DFT results

* aluminum tantalate [#65]: r2SCAN average electronic part of the relative permittivity 4.274, directionally averaged long-wavelength refractive index 2.067
* Na2ScO6Cl [#148]: SOGGA (remark: doubtful) average electronic part of the relative permittivity 4.867, directionally averaged long-wavelength refractive index 2.206
* BiInO3 [R-3]: r2SCAN average electronic part of the relative permittivity 5.661, directionally averaged long-wavelength refractive index 2.379, optical birefringence (extraordinary minus ordinary) -0.066
* AlGa2PO7 [#8]: PBEsol average electronic part of the relative permittivity 3.294, directionally averaged long-wavelength refractive index 1.815
* IrAsSe [#198]: PBEsol average electronic part of the relative permittivity 17.10, directionally averaged long-wavelength refractive index 4.136, optical birefringence (extraordinary minus ordinary) 0.000
* BeCd3Te3Se [R3m]: PBEsol (remark: doubtful) average electronic part of the relative permittivity 8.422, directionally averaged long-wavelength refractive index 2.902
* YIn2Cu3O6 [#12]: SOGGA (remark: doubtful) average electronic part of the relative permittivity 5.417, directionally averaged long-wavelength refractive index 2.328
* InAl4Sb5 [#44], biaxially strained by +3% in the (001) plane, cell otherwise fixed: PBEsol (remark: doubtful) average electronic part of the relative permittivity 13.88, directionally averaged long-wavelength refractive index 3.725
* Ba2Y2Ag2SeS5 [#8], fixed Ba2La2Ag2SeS5 cell: PBEsol (remark: doubtful) average electronic part of the relative permittivity 6.985, directionally averaged long-wavelength refractive index 2.643
* thallium(I) phosphate [#173]: PBEsol average electronic part of the relative permittivity 4.760, directionally averaged long-wavelength refractive index 2.182, optical birefringence (extraordinary minus ordinary) 0.065
* SrSn2Se3 [#71]: r2SCAN (remark: doubtful) average electronic part of the relative permittivity 15.02, directionally averaged long-wavelength refractive index 3.875
* AlGa3Se4 [#5]: EV93 average electronic part of the relative permittivity 9.107, directionally averaged long-wavelength refractive index 3.018